r2SCAN-L gives a nanosheet of Ni<sub>3</sub>RhSe<sub>8</sub> (P-3m1, no. 164) (2 layers) an electronic density of states near the Fermi level (within about 0.2 eV) of 0.332 states/eV per atom.